First-principles data

## amorphous SiO2 with 4.1 OH per nm², N atom (in C11H24N3Zr; bonded to 2 C and Zr; N-C 1.44 to 1.45 Å, N-Zr 2.04 Å) of reacted ZrCp(NMe2)3 (turned into C11H24N3Zr (with H from the slab, on O)), coverage 0.69 per nm²
PBEsol ΔSCF on r2SCAN+rVV10 geometries results
remark: not checked against measurements; one small patch, and a learned potential made the glass; the surface is metastable, as it has a lower form; other products may be lower
N 1s core-level shift (CLS) referenced to N with 2 C and one Zr as bonded neighbors in an isolated ZrCp(NMe2)3 molecule: 0.38 eV